Computed values

NbReSSe3 (P3m1, trigonal) was studied in PBE+D3(BJ), where its magnetic moment equals 0.0 Bohr magnetons per atom. Within PBE, a two-dimensional crystal of HfMoSe2Te2 is found to have a magnetic moment of 0.1 Bohr magnetons per atom.